First-principles data

Task: estimate the DFT-r2SCAN result for an O atom (bonded to 1 In, 1 Ga and 1 Zn; 2.82 Å from the defect) at an O vacancy holding one H (charge +1; as H on metal; the missing O was bonded to 2 In, 1 Ga and 1 Zn; nearest metals Ga at 2.0 Å, In at 2.0 Å, In at 2.5 Å, Zn at 2.8 Å and Zn at 3.5 Å) in underdense amorphous InGaZnO4 of density 4.75 g/cm³ (remark: such values missed their lab check; a learned potential made the glass).
Answer: ¹⁷O C_Q 5.49 MHz and asymmetry η_Q of the quadrupole coupling tensor 0.12